1. hexagonal gallium(III) nitride, P-on-N substitution paired with the N vacancy (P$_{N}$–V$_{N}$), net magnetization 0 μB (q = +3), 1 μB (q = +2): HSE06 + one-dimensional multiphonon theory (remark: one charge is never the lowest (negative U); from an extrapolated curve; other routes probably dominate; such values missed their lab check badly, and real capture can be far faster) direct multiphonon capture cross-section at 300 K (electron capture at charge +3) 5.1e-22 cm², direct multiphonon capture cross-section at 150 K (electron capture at charge +3) 7.9e-24 cm², direct multiphonon capture cross-section at 450 K (electron capture at charge +3) 1.7e-20 cm², direct multiphonon capture coefficient at 300 K (electron capture at charge +3) 1.3e-14 cm³/s, activation energy of the capture cross-section near 300 K (electron capture at charge +3) 0.21 eV
2. beta-Si3N4 (P63/m), C on Si's site next to a vacancy of N, on the N site with 3 Si neighbours at a mean 1.73 Å, net spin 0 μB at charge +1 and 1 μB at charge 0: HISS + one-dimensional multiphonon theory with HSE06 coupling (remark: such values missed their lab check badly, and real capture can be far faster) direct multiphonon capture cross-section at 300 K (hole capture at charge 0) 1.3e-21 cm²
3. zinc-blende gallium(III) arsenide (F$\bar{4}$3m, no. 216), Au interstitial (Au$_{i}$), M$_{tot}$ = 1 μ_B at q = 0, M$_{tot}$ = 0 μ_B at q = -1, metastable state at q = -1: r²SCAN + one-dimensional multiphonon theory with HSE06 coupling (remark: one charge is never the lowest (negative U); other routes probably dominate; such values missed their lab check badly, and real capture can be far faster) direct multiphonon capture cross-section at 300 K (hole capture at charge -1) 2.9e-24 cm²
4. monoclinic indium gallium zinc oxide (P2/m, no. 10), Al-on-Ga substitution paired with a Li-on-Zn substitution (Al$_{Ga}$–Li$_{Zn}$), ordered cation arrangement, net magnetization 2 μB (q = +1), 1 μB (q = 0): DD-r²SCAN + one-dimensional multiphonon theory with HSE06 coupling (remark: the pair isn't bound at some charges; from an extrapolated curve; other routes probably dominate; such values missed their lab check badly, and real capture can be far faster) direct multiphonon capture cross-section at 300 K (electron capture at charge +1) 9.7e-24 cm²